normal-density amorphous SiO₂ generated by bond switching, one Cl2 molecule, at rest in the deepest energy well of a single cell, centered 2.79 Å from the closest atom of the undisturbed matrix, with a closest contact of 3.02 Å between Cl and O / r²SCAN+rVV10 (remark: the glass is a bond-switching model) / highest harmonic frequency of the guest (host atoms fixed): 550 1/cm / rigid-host harmonic frequency ω of guest mode 2 (in descending order of frequency): 160 1/cm / 3rd highest harmonic vibrational wavenumber of the guest in the rigid glass: 120 1/cm / 4th highest harmonic normal-mode frequency of the gas species with the glass network fixed: 90 1/cm / 5th highest harmonic normal-mode frequency of the gas species with the glass network fixed: 70 1/cm / 6th highest harmonic normal-mode frequency of the gas species with the glass network fixed: 60 1/cm